| Formula | Space group | System | Functional | Aluminum-27 nuclear quadrupole coupling eQV_zz/h [MHz] | Voronoi spin population of the atom [electrons] |
|---|---|---|---|---|---|
| wurtzite AlN | P63mc, no. 186 | substitutional Mo impurity at the Al site (Mo_Al), charge +1, spin 1, about C3v symmetry, nucleus: Al with 4 N at 1.87 to 1.91 Å, 3.18 Å from the atom with the most spin, mean of 6 alike | r²SCAN on HSE06 geometries | 3.51 | 0.010 |